Computed values

With HSE06, we obtain for Y substituting for Sc in ScCuZnAl (space group F-43m) (1 in 8) (remark: doubtful: it includes the strain energy of another functional's geometry) a substitutional energy of 0.12 eV.
With vdW-DF3-opt2, we obtain for a C-for-Zn substitution (C_{Zn}) in ilmenite-type SnZnO₃ (space group No. 148) (1 of 8 replaced) (remark: doubtful: it includes the strain energy of another functional's geometry) a substitutional energy of 4.57 eV.
With SCAN+rVV10, we obtain for an In-for-Mg substitution (In_{Mg}) in Pd₉TaMg₂ (space group No. 123) (1 of 8 replaced) (remark: doubtful: it includes the strain energy of another functional's geometry) a substitutional energy of -0.04 eV.
With r2SCAN, we obtain for an Al-for-Sn substitution (Al_{Sn}) (next to 4 S and 2 Se) in Sn₂Pb₂S₃Se (space group No. 6) (1 of 8 replaced) (remark: doubtful: it includes the strain energy of another functional's geometry) a substitutional energy of -0.46 eV.
With HSE06, we obtain for an Au-for-Cd substitution (Au_{Cd}) (site 1 of 2) in HgCdSSe (space group No. 6) (1 of 8 replaced) (remark: doubtful: it includes the strain energy of another functional's geometry) a substitutional energy of 2.72 eV.
Calculations on Ni substituting for Cu in AuCu3 (space group P63/mmc) (1 in 18) with PET-OMat-S (machine-learned potential) yield a substitutional energy of 0.16 eV.
Calculations on an Ir-for-Si substitution (Ir_{Si}) in TaSi₂ (space group No. 151) (1 of 18 replaced) with vdW-DF-cx (remark: doubtful: it includes the strain energy of another functional's geometry) yield a substitutional energy of 1.15 eV.
With HSE06, we obtain for a F-for-O substitution (F_{O}) in matlockite-type EuOCl (1 of 8 replaced) (remark: doubtful: the run may have ended in a false, metastable or unconverged electronic or spin state) a substitutional energy of -1.46 eV.